At the r2SCAN level, rhombohedral Ga3MgZn2 (space group R-3m, rhombohedral) shows a quadrupole coupling size (Ga) of 14.2 MHz and a highest NQR line (Ga) of 7.47 MHz.

At the r2SCAN level, Mg3Hf2ZrN6 (space group C2/m) shows a quadrupole coupling size (Zr) of 10.4 MHz and a highest NQR line (Zr) of 3.12 MHz.

At the r2SCAN level, hexagonal GePt2Sc (space group P6_3/mmc, hexagonal) shows a quadrupole coupling size (Ge) of 53.3 MHz and a highest NQR line (Ge) of 8.89 MHz.

At the r2SCAN+rVV10 level, monoclinic C16H13NO2S (space group Cc, monoclinic) shows a quadrupole coupling size (S) of 38.9 MHz and a highest NQR line (S) of 21.3 MHz.

According to r2SCAN+U, NiRuTeO6 (space group P-31c) has a quadrupole coupling size (O) of 6.98 MHz and a highest NQR line (O) of 1.96 MHz.

According to r2SCAN, NaCuHfTeSe2 (space group Cmcm) has a quadrupole coupling size (Cu) of 5.35 MHz, a highest NQR line (Cu) of 3.07 MHz, a field gradient Vzz (Hf) of 10.8 ×10²¹ V/m², a field gradient's asymmetry (Hf) of 0.07, a quadrupole coupling size (Hf) of 880 MHz and a highest NQR line (Hf) of 189 MHz.

According to r2SCAN, rhombohedral F12K2ScZn3 (space group R-3m, rhombohedral) has a quadrupole coupling size (Zn) of 11.1 MHz, a highest NQR line (Zn) of 3.19 MHz, a field gradient Vzz (Sc) of 1.54 ×10²¹ V/m², a field gradient's asymmetry (Sc) of 0.00, a quadrupole coupling size (Sc) of 8.20 MHz and a highest NQR line (Sc) of 1.76 MHz.

At the r2SCAN level, hexagonal Ge2PdTi6 (space group P-62m, hexagonal) shows a quadrupole coupling size (Ge) of 41.3 MHz and a highest NQR line (Ge) of 6.88 MHz.